First-principles data

Within PBEsol, NiAs-type MgTe (-1% uniaxial deformation along [11̄00]) is found to have an electron band mass of 0.28 m_0.
naphthalene (C₁₀H₈) was studied in rVV10, where its electron band mass equals 3.51 m_0.
ordered MgGe₀.₅Sn₁.₅O₃ (Cm, monoclinic) was studied in MGGAC, where its electron band mass equals 0.78 m_0.
C8H18N2Se4 (C2/m) (on the lattice of C8H18N2S4) was studied in r2SCAN+D3(BJ), where its electron band mass equals 1.39 m_0.